Within HSE06-D3(BJ)//r²SCAN+rVV10, the etch step *Al + *OH + HF(g) → *Al-F + H2O(g) (HF turning OH into H2O; once the site has reacted with 1 HF) on α-Al2O3 (1-102) surface without adsorbates (in-plane cell area of 1.22 nm²) (remark: not checked against measurements; a better way to the gas may need less) is found to have a desorption energy E_des of the volatile product of 2.42 eV. The etch step (*GeH)(*Si)2Si(OH) + HF(g) + H2O(g) → (*GeH)(*Si)SiF(OH) + *SiH + H2O(g) (HF breaking the Si-Si back bond, with H2O as the proton's relay) on Si0.5Ge0.5(100) with coadsorbed OH (on every dimer Si) and H (on every dimer Ge) in an alternating-side pattern along the row (initial coordination shell of Si: O at 1.66 Å, two Si at 2.35 and 2.36 Å, Ge at 2.47 Å, rupture of the 2.35 Å bond, supercell area 1.22 nm²) was studied in RPBE//r²SCAN+rVV10 (remark: not checked against measurements; a better way to the gas may need less; one random arrangement of the alloy; other bonds change too), where its desorption energy E_des of the volatile product equals -0.03 eV. The etch step *PH2 + *PH → *P + PH3(g) (PH3 forming from PH2 and a neighbouring PH; once the site has reacted with 3 HF) on unpassivated InP(110) surface (cell area 1.47 nm²) was studied in ωB97M-V//r²SCAN+rVV10 (remark: not checked against measurements; a better way to the gas may need less; the reference surface relaxed to a lower form), where its desorption energy of the product molecule equals 1.19 eV. Within r²SCAN+rVV10, the etch step (*O)SiF3 + Cl(g) → *O• + SiClF3(g) (Cl• breaking the last Si-O back bond, from the Si side; once the site has reacted with 2 HF) on α-cristobalite SiO2(101) with an F coverage of 4.9 nm⁻² (cell area 1.63 nm²) (remark: not checked against measurements) is found to have a desorption energy of the product molecule of 0.43 eV.